Q: What does LAK on r²SCAN geometries give for a Zn atom (bonded to 4 O; 2.45 Å from the defect) at interstitial H (charge -1; as H on metal; nearest metals In at 1.8 Å, Zn at 2.0 Å, Zn at 2.4 Å, Zn at 2.5 Å and In at 3.2 Å) in low-density amorphous InGaZnO₄ (5.24 g/cm³) (remark: such values missed their lab check; a learned potential made the glass; usually not the lowest form at this charge)?
A: The zinc-67 quadrupolar coupling C_Q is 22.3 MHz.

Q: What does HISS give for interstitial hydrogen near the interface between amorphous HfO₂ and the underlying amorphous SiO₂ (d = 4.0 Å from interface 2 into a-SiO₂, bonding: 1 O (q = +1), 1 Si (q = -1)) (remark: one site in one model; includes a wider rearrangement of the stack; its depth differs with its charge; the same calculation in HSE06 missed its lab check)?
A: The E(+1/-1) − EV, with EV of amorphous HfO₂ is 4.50 eV.

Task: estimate the harmonic transition-state theory on rev-vdW-DF2 result for the dissociation step *WO₂(CH₃)Cl → *WO₂Cl + *CH₃ on the (110) facet of W (remark: this method missed its lab check on barriers; an earlier saddle may be higher; the saddle is mainly another motion than the bond's breaking).
Answer: decadic logarithm of the forward rate coefficient in s⁻¹ at 200 °C 7.9, decadic logarithm of the forward rate coefficient in s⁻¹ at 300 °C 8.6, decadic logarithm of the forward rate coefficient in s⁻¹ at 400 °C 9.1 and log10 of the reverse rate coefficient in s⁻¹ per surface site at 300 °C, for unit coverages of the reacting species 4.2

Task: estimate the one-shot HSE06 on r²SCAN+rVV10 orbitals and geometries result for polar o-HfO₂ (101) (bulk Pmn2_1, free-standing slab, 2 cation layers) (indexing cell: 3.4 × 5.1 × 3.8 Å, surfaces: bare, face naming: by as-cut polarization) (remark: not checked against measurements; the film left that phase as it relaxed, and what it became depends on the search; the k-mesh can miss a band edge).
Answer: ionization energy at the positive polar face 8.37 eV, VBM depth below the vacuum level of the negative polar face 8.37 eV, electron affinity (EA) on the face with positive polarisation charge 2.34 eV, electron affinity χ of the negatively poled surface 2.34 eV and calculated band gap (counting any surface states) 6.0 eV

Task: estimate the r²SCAN+rVV10 result for monoclinic Hf₀.₅Zr₀.₅O₂, space group P21/c, with Si substituted on 9.38% of the cation sublattice (unstressed, disorder represented by a single Zr₁₅Hf₁₄Si₃O₆₄ quasirandom cell) (remark: not checked against measurements; the monoclinic phase is strongly distorted).
Answer: VRH bulk modulus 178 GPa and Hill-averaged shear modulus 82 GPa

Task: estimate the r²SCAN on r²SCAN+rVV10 geometries result for the reaction Si-C + NH3 → Si-NH2 + H-C of one molecule with one Si-C bond in amorphous SiOC (9 at.% C, no H, modeled as Si₄₂C₁₀O₆₄) (one site selected for low TS energy, d(Si–C) = 2.05 Å, attacked Si with 2 O and 2 C neighbors, leaving C with 4 Si, ∠Si–C–Si = 100°, 101°, 113° from the attacked bond) (remark: barely checked against measurements; the glass is a bond-switching model; probably about 0.2 eV too low, to judge by coupled cluster on molecules).
Answer: transition-state energy relative to the gas-phase molecule and pristine glass 0.51 eV and barrier height from the molecule's lowest-energy configuration adjacent to the bond 0.95 eV

Task: estimate the transition-state theory on optB88-vdW//r²SCAN+rVV10 result for isopropoxodimethylaluminium adsorbed on a full inhibitor layer of bis(dimethylamino)dimethylsilane (bound by SiMe2(NMe2)2 → SiC6H17N2* + ½ H2; 1.9 per nm²), less one molecule per cell, on bare ruthenium(0001) (in-plane cell area 1.57 nm²) (remark: not checked against measurements; with estimated vibrations).
Answer: Arrhenius Ea for molecular desorption at 250 °C 2.04 eV, lg(k_des/s⁻¹), molecular desorption, T = 150 °C -4.7, lg(k_des/s⁻¹), molecular desorption, T = 250 °C 0.0 and lg(k_des/s⁻¹), molecular desorption, T = 350 °C 3.1

Q: What does HSE06-D3//r²SCAN+rVV10 give for Si₀.₅Ge₀.₅(100) with OH on each dimer's Si and H on its Ge, on alternate sides of the row, with adsorbed SiCl₄ (not dissociated, surface concentration 0.82E14 cm-2) (remark: not checked against measurements; one random arrangement of the alloy)?
A: The adsorption energy E_ads (negative = exothermic) is -0.46 eV.

Q: What does HSE06-D3(BJ)//r²SCAN+rVV10 give for the reaction O-H* + Hf(OtBu)4 → O-Hf(OtBu)3* + tBuOH (Hf(OtBu)4 = tetrakis(tert-butoxo)hafnium) at a full inhibitor layer of trimethoxy(propyl)silane (bound by Si(nPr)(OMe)3 + H* → SiC5H13O2* + CH4O; 2.8 per nm²), less one molecule per cell, on amorphous SiO₂ with 4.1 OH/nm² (in-plane cell area 1.45 nm²) (remark: not checked against measurements; one patch of a glass that a learned potential made; the slab has a lower form)?
A: The ETS relative to the separated reactants is 0.86 eV, the ΔE_rxn (separated reactants → adsorbed products) is 0.56 eV and the overall energy change of reaction from isolated reactants to isolated products is 0.56 eV.

Task: estimate the DFT (r2SCAN) result for a free-standing 2.36 nm thick (001) film of tetragonal NbAs (space group #109) (16 atomic planes, asymmetric termination (top: Nb), 300 K, I ∥ in-plane <100> axis of lower conductance, from atomic-sphere weights) (remark: magnetic here, unlike the bulk, perhaps spuriously).
Answer: relative contribution of atomic layer 13 from the top (niobium) to the ballistic conductance 7.8 %, relative contribution of atomic layer 14 from the top (arsenic) to the ballistic conductance 1.8 %, relative contribution of atomic layer 15 from the top (niobium) to the ballistic conductance 10.9 % and relative contribution of atomic layer 16 from the top (arsenic) to the ballistic conductance 10.1 %

Task: estimate the ωB97M(2)//PBE0-D3(BJ) result for the gas-phase reaction PH2(tBu) + HF → PH(tBu)F + H2 (remark: not checked against measurements; the barrier from the reactants' complex may be much higher).
Answer: enthalpy of activation at 298 K (one step, relative to separated reactants) 241.6 kJ/mol

Q: What does harmonic transition-state theory on optB88-vdW//rev-vdW-DF2 give for the reaction CH3C(CH2)(CH3)N* → CH3C(CH2)CH3* + N* on Mo/N-terminated β-Mo2N(001) (remark: the same calculation in rev-vdW-DF2 missed its lab check on barriers)?
A: The decadic logarithm of the forward rate coefficient in s⁻¹ at 200 °C is 6.0, the decadic logarithm of the forward rate coefficient in s⁻¹ at 300 °C is 7.4, the decadic logarithm of the forward rate coefficient in s⁻¹ at 400 °C is 8.4 and the log10 of the reverse rate coefficient in s⁻¹ per surface site at 300 °C, for unit coverages of the reacting species is 2.7.

Task: estimate the LAK + Landauer transport result for the hcp Ru(0001) / Hf-terminated CuAl2-type Hf2Si(110) junction (listed from the bottom up, matched at 4:1 surface cells, strained by up to 2.3%, each crystal's close-packed rows turned from the last one's by 27°) (remark: the same calculation in r2SCAN missed its lab check on sharp joins of pure metals; an idealized interface).
Answer: area-specific resistance 5.60 fΩ m², 1 − T̄ for electrons incident from the lower Ru (T̄ = mean transmission probability) 92.5 %, mean reflection probability, electrons incident from upper Hf₂Si 52.2 % and Landauer conductance per unit area 0.1292 ×10¹⁵ S/m²

Q: What does ωB97M-V//ωB97X-D3(BJ) give for gaseous CoCl2(C2H4) (name: dichloro(ethylene)cobalt)?
A: The energy change of the anion on relaxation from the neutral geometry is -0.48 eV.

Task: estimate the r²SCAN + T-matrix and Boltzmann transport result for a titanium atom occupying a tin lattice site in rutile SnO₂ (defect conc. 1E20/cm³, charge 0) (remark: this method missed its lab check).
Answer: average defect scattering rate of 1.5 THz phonons from mass contrast alone 0.27 ns⁻¹, average defect scattering rate of 2 THz phonons from mass contrast alone 0.89 ns⁻¹, average defect scattering rate of 3 THz phonons from mass contrast alone 5.4 ns⁻¹, average defect scattering rate of 4 THz phonons from mass contrast alone 24 ns⁻¹, average defect scattering rate of 6 THz phonons from mass contrast alone 48 ns⁻¹ and average defect scattering rate of 8 THz phonons from mass contrast alone 39 ns⁻¹

Q: What does r²SCAN+rVV10 give for free-standing monolayer 1H-MoS2 with O in place of one S of the upper face (in a periodic sheet of 81 atoms)?
A: The highest filled level relative to the vacuum (upper face) is -6.13 eV and the lowest empty level relative to the vacuum (upper face) is -4.46 eV.